Simulation summary

* Rh₂NiLu₃ (P4/mmm): r2SCAN meta-GGA width of hyperbolic range 0.00 eV, mean interband ε2 from 800 to 2500 nm 33
* SnGa₃ (I4/mmm): r2SCAN meta-GGA states at the Fermi level per eV per atom of its element (Ga 4s) 0.12, states at the Fermi level per eV per atom of its element (Ga 4p) 0.26, states at the Fermi level per eV per atom of its element (Sn 5s) 0.079, states at the Fermi level per eV per atom of its element (Sn 5p) 0.36
* GaLaSe₂ (Pmc2₁): r2SCAN+rVV10 energy above hull 37 meV/atom, cohesive energy 4.77 eV/atom, density 6.17 g/cm³
* Cs₂RbFeC₆N₆ (P2₁/c): r2SCAN meta-GGA electrons per atom (filled shells, C 2p) 2.5, band centre from the valence band top (filled shells, C 2p) -3.38 eV, electrons per atom (filled shells, N 2p) 3.7, band centre from the valence band top (filled shells, N 2p) -2.70 eV
* trinickel silicide (I4/mmm): r2SCAN meta-GGA plasma frequency 3.79 eV, rms Fermi velocity 2.28 ×10⁵ m/s, resistivity times mean free path 10.2 ×10⁻¹⁶ Ω m², lowest plasma frequency 3.55 eV, highest plasma frequency 4.24 eV, resistivity times mean free path along best axis 9.24 ×10⁻¹⁶ Ω m²
* Cu₃La₂Si₃ (Amm2): r2SCAN meta-GGA states at the Fermi level per eV per atom of its element (La 5d) 0.59, states at the Fermi level per eV per atom of its element (La 4f) 0.060, states at the Fermi level per eV per atom of its element (Cu 3d) 0.090, states at the Fermi level per eV per atom of its element (Si 3p) 0.26
* Ag₃F₄ (P6₃/m): r2SCAN meta-GGA shear modulus 6.2 GPa, Young's modulus 18.0 GPa, Poisson ratio 0.46, density 6.19 g/cm³, hydrostatic bulk modulus 65.3 GPa, universal anisotropy index 4.2
* Nb₄Te₁₇I₄ (C2/c): r2SCAN+rVV10 nearest neighbours (Nb–Te) 2.75 Å, nearest neighbours (Te–Te) 2.75 Å, nearest neighbours (Te–I) 3.15 Å
* RbInSnBr6 (P312): r2SCAN+rVV10 band centre from the valence band top (filled shells, Sn 5s) -4.68 eV, electrons per atom (filled shells, Sn 5p) 1.4, electrons per atom (filled shells, Br 4p) 5.4, band centre from the valence band top (filled shells, Br 4p) -2.11 eV
* PbLiCsBr₄ (P2₁/m): r2SCAN+rVV10 electrons per atom (filled shells, Cs 5p) 6.0, band centre from the valence band top (filled shells, Cs 5p) -6.85 eV, electrons per atom (filled shells, Pb 6s) 2.0, band centre from the valence band top (filled shells, Pb 6s) -6.36 eV, electrons per atom (filled shells, Pb 6p) 1.3, electrons per atom (filled shells, Br 4p) 5.6
* VZrSi (P4/nmm): r2SCAN meta-GGA largest spin moment within a sphere 0.32 μB
* ScZrSb2 (R-3m): r2SCAN+rVV10 mean Bader charge (Sc) 1.55 e, mean Bader charge (Zr) 1.53 e, mean Bader charge (Sb) -1.54 e
* U3Ni3Sb4 (I-43d): r2SCAN meta-GGA density 10.9 g/cm³
* Ti5Ge2Sb (I4/mcm): r2SCAN meta-GGA reflectance (450 nm) 45 %, reflectance (550 nm) 48 %, reflectance (633 nm) 49 %, reflectance (650 nm) 48 %
* VTiCAs (P-3m1): r2SCAN meta-GGA states at the Fermi level 0.25 per eV per atom
* Ti12NiZn3 (P4/mmm): r2SCAN meta-GGA (remark: metallic, and in good metals electrons carry most of the heat) bulk over shear modulus 2.71, longitudinal sound speed 5.50 km/s, transverse sound speed 2.73 km/s, mean sound speed 3.07 km/s, Debye temperature 364 K, minimum lattice thermal conductivity 0.97 W/(m K)
* InIrLa₄ (F-43m): r2SCAN meta-GGA states at Fermi level with spin-orbit coupling 0.91 per eV per atom
* SrNi₂FeP₃O₁₂ (Imma): r2SCAN+U mean Bader charge (Sr) 1.72 e, mean Bader charge (Ni) 1.41 e, mean Bader charge (Fe) 2.04 e, mean Bader charge (P) 3.87 e, mean Bader charge (O) -1.52 e
* NaLiNiPO₄F (P2₁/c): r2SCAN+U site moments (Ni) 1.73 μB, site moments (F) 0.06 μB
* La2NiSnN (P21/m): r2SCAN meta-GGA states at the Fermi level 0.34 per eV per atom
* ReNa₂F₇ (C2/c): r2SCAN meta-GGA sizes of spin moments (with spin-orbit coupling, Re) 0.96 μB
* Ga₃AuY₃Ge₂ (P-62m): r2SCAN meta-GGA states at the Fermi level 0.47 per eV per atom
* Na₃B₃O₇H₂ (Pnma): r2SCAN meta-GGA electron mass (along b) 0.45 m_e, electron mass (along a) 0.62 m_e, electron mass (along c) 0.71 m_e
* Ti₄CSb₂ (I4/mmm): r2SCAN meta-GGA nearest neighbours (Ti–C) 2.09 Å, nearest neighbours (Ti–Sb) 2.86 Å